{"formula": "Nb_Mo + H adatom pair in a suspended 2H-MoSe2 monolayer", "xc": "hybrid DFT (HSE06)", "remark": "the same atoms are lower as another defect; a lower bound, as the guest's own compounds aren't counted; not checked against measurements", "E_f(X⁰) under Mo-rich conditions (μ_Nb from bulk bcc Nb, μ_H from gas-phase H2) [eV]": -0.11, "E_f(X⁰) under Se-rich conditions (μ_Nb from bulk bcc Nb, μ_H from gas-phase H2) [eV]": -2.42}
{"formula": "an adatom of Ge on free-standing monolayer 2H-WS2", "xc": "rev-vdW-DF2", "remark": "not checked against measurements", "formation energy when neutral (from diamond-structure Ge) [eV]": 2.66}
{"formula": "Pt on W's site in free-standing monolayer 2H-WSe2", "xc": "r²SCAN+rVV10", "remark": "a lower bound, as the guest's own compounds aren't counted; not checked against measurements", "E^f(q = 0) at the W-rich limit, Pt chemical potential set by bulk fcc Pt [eV]": 3.56, "E^f(q = 0) at the Se-rich limit, Pt chemical potential set by bulk fcc Pt [eV]": 1.94}
{"formula": "Nb substituting for Mo in free-standing monolayer 2H-MoS2", "xc": "r²SCAN+rVV10", "remark": "a lower bound, as the guest's own compounds aren't counted; not checked against measurements", "formation energy at q = 0 under molybdenum-rich conditions with body-centered cubic niobium as the Nb source [eV]": -0.38, "formation energy at q = 0 under sulfur-rich conditions with body-centered cubic niobium as the Nb source [eV]": -3.16}
{"formula": "Cr on Mo's site in free-standing monolayer 2H-MoTe2", "xc": "r²SCAN+rVV10", "remark": "a lower bound, as the guest's own compounds aren't counted; not checked against measurements", "formation energy at q = 0 under molybdenum-rich conditions with body-centered cubic chromium as the Cr source [eV]": 0.68, "formation energy at q = 0 under tellurium-rich conditions with body-centered cubic chromium as the Cr source [eV]": 0.01}
{"formula": "O on N's site in free-standing monolayer h-BN", "xc": "hybrid DFT (HSE06)", "remark": "not checked against measurements", "formation energy when neutral (from O2 gas and N2 gas) [eV]": 1.54}